Computed values

TiTa4N5 (R-3m) by r²SCAN (remark: the magnetic order is undecided) => maximum local magnetic moment 0.50 Bohr magnetons, μ_0M_s 0.00 T, absolute spin polarisation at the Fermi level 0.00 %, E(lowest non-FM order) − E(FM) 0.0 meV per magnetic atom
Nb12Si11B (Amm2) by GGA-PBEsol => net magnetization 0.00 μB per atom
Ca4Be3(SeO4)F12 (P-4m2) by r²SCAN+rVV10 => net magnetization 0.00 μB per atom
Ca3Ag3Zn8 (Immm) by r²SCAN => average volume per atom 18.9 Å³ per atom
SrBON (P-1) by HSE => calculated lowest direct bandgap 4.73 eV, calculated band gap in the presence of spin-orbit coupling 4.72 eV, mass density 4.15 g/cm3, energy relative to the most stable decomposition products 5 meV/atom
MgBe2S3 (Cc) by r²SCAN => net magnetization 0.00 μB per atom
RbBaZrNbO6 (F-43m) by LDA => E_f -3.26 eV/atom
SiO2 (I-42d) by r²SCAN => incompressibility 201 GPa; vs lab value: SiO2 (amorphous, fused quartz): bulk modulus = 36.5 GPa (approximate)